Within PBE0-D3(BJ)//ωB97X-D3(BJ), gaseous SO2H2 (name: dihydridodioxosulfur) (remark: not checked against measurements; the ion is at best metastable) is found to have a first adiabatic ionization energy of 11.60 eV and a vertical detachment energy of the anion of 1.66 eV.